DFT results

According to GFN1-xTB (tight binding), GeBi₄Te₇ (No. 164) has an atomic volume of 28.9 Å^3/atom.

At the DFT (PBEsol) level, a two-dimensional crystal of GeBi₂Te₄ (+1% biaxial strain in its plane) shows an E_strain of 1.465 meV/atom and an avg. in-plane σ_2D (tension > 0) of 1.026 N/m.

According to DFT (PBE), anti-CdI2-type Ti₂O (No. 164) (-4.5% biaxial strain in the (0001) plane) has a length of lattice vector a of 2.845 Å, a lattice constant c of 4.960 Å, a ρ_calc of 5.335 g cm⁻³, a mean NN distance of 2.129 Å, a minimum distance from O to its nearest neighbors of 2.129 Å and a d_max from O to its first coordination shell of 2.129 Å. Experiment gives unstrained Ti2O (anti-CdI2 type, P-3m1) a = 2.959 Å (298 K). Experiment gives unstrained Ti2O (hexagonal, P-3m1) a density of 5 g/cm³ (X-ray density).

At the DFT (PBE) level, In₃NPAs (No. 44) (+2.25% shear strain between [010] and [001]) shows an E_strain of 1.360 meV/atom and a shear component of the stress tensor of 0.847 GPa.

At the HSE06@PBE level, Si₂GeN₄ (No. 11) (+1% uniaxial strain along [100]) shows a calculated energy band gap of 5.39 eV.

At the HSE06@PBE level, ordered MgSn₀.₂₅Ge₀.₂₅Si₀.₅N₂ (No. 1) shows a calculated energy band gap of 4.06 eV.

According to DFT (PBE), Hf₃N₂ (No. 160) (+0.8% biaxial strain in the (10-10) plane) has a calculated energy band gap of 0.00 eV.

At the DFT (PBEsol) level, ordered Ga₀.₂₅Sc₀.₇₅N (No. 12) shows a harmonic average of the effective mass of holes over crystal directions of 0.455 m₀.

At the PBEsol+D3 level, Au₂BiSbS₄ (No. 9) (+1.5% uniaxial strain along [001]) (remark: doubtful: the cell may not be fully relaxed) shows a calculated direct gap E_g,dir of 1.606 eV.

At the DFT (r2SCAN) level, SbNbO₄ (No. 33) (-1% biaxial strain in the (001) plane) (remark: without LO-TO splitting) shows a highest phonon wavenumber at q = 0 (without LO–TO splitting) of 901 cm^-1.

According to DFT (PBEsol), ZrTi₂ (No. 191) (+1.5% biaxial strain in the (0001) plane, other dimensions held) has a mean NN distance of 2.809 Å, a minimum distance from Ti to its nearest neighbors of 2.727 Å and a d_max from Ti to its first coordination shell of 3.106 Å.

At the DFT (PBE) level, W7Mo (P-4m2) (+0.8% uniaxial strain along [001]) shows an atomic volume of 16.4 Å^3/atom.